Computed values

Cs2KMg2I7 (space group I4/mmm) | r2SCAN+rVV10 | distance between the nearest magnesium and iodine atoms: 2.86 Å | distance between the nearest cesium and iodine atoms: 3.81 Å | distance between the nearest potassium and iodine atoms: 3.99 Å
Li2PuSnBr8 (space group P-1) | r2SCAN+rVV10 | distance between the nearest lithium and bromine atoms: 2.49 Å | distance between the nearest plutonium and bromine atoms: 2.73 Å | distance between the nearest tin and bromine atoms: 2.90 Å
Sr2Cu2Al3 (space group #12) | r2SCAN | distance between the nearest copper and aluminum atoms: 2.51 Å | distance between the nearest strontium and copper atoms: 3.11 Å
FeCu3 (space group #166) | r2SCAN | nearest-neighbour Cu–Cu distance: 2.53 Å | nearest-neighbour Fe–Fe distance: 2.53 Å